DFT results

- monoclinic zirconium oxide, Y–F defect pair (Y_Zr–F_O), charge 0, on the O site with 3 Zr at 2.05 to 2.16 Å, atom: O with 2 Zr at 2.00 to 2.11 Å and 1 Y at 2.16 Å, 2.2 Å from the defect: DFT (r2SCAN) Bader charge of O (ground state) -1.32 e, change in the Bader charge of O (from the perfect crystal) -0.02 e
- monoclinic hafnium dioxide, O-site Br, charge -1, on the O site with 3 Hf at 2.04 to 2.14 Å, atom: O with 3 Hf at 2.01 to 2.20 Å and 1 Br at 2.60 Å, 2.6 Å from the defect: DFT (r2SCAN) Bader charge of O (ground state) -1.29 e, change in the Bader charge of O (from the perfect crystal) 0.00 e
- hydroxylated α-Al2O3(0001), with 15.3 bridging OH per nm², surface O atom (bonded to H and 2 Al, and to Al of the adsorbate; donating 2 H bonds to O; level with the adsorbate-free surface's top heavy atom; one of 2 alike) beside the adsorbed product of the step O-AlMeCl* + O3 → O-AlCl(OOOMe)* (earlier: AlMe2Cl monomer binds at O-H and loses Me as CH4), coverage 0.73 per nm²: r²SCAN on r²SCAN+rVV10 geometries (remark: the product may have lower forms) Bader charge of O (ground state) -1.52 e, Bader charge of O (with the core hole, counting its charge) -0.95 e, range of the initial-state O 1s shifts over the like atoms (highest less lowest) 0.16 eV
- bare β-Ga₂O₃ (010) surface, surface O atom (bonded to H and 2 Ga; 0.1 Å below the adsorbate-free surface's top heavy atom) beside the adsorbed product of the step H2 → H* + H* (H2 dissociates at a bond to H), surface coverage 0.73 nm⁻²: r²SCAN on r²SCAN+rVV10 geometries (remark: the surface is metastable, as it has a lower form; the product may have lower forms) Bader charge of O (ground state) -1.33 e, Bader charge of O (with the core hole, counting its charge) -0.82 e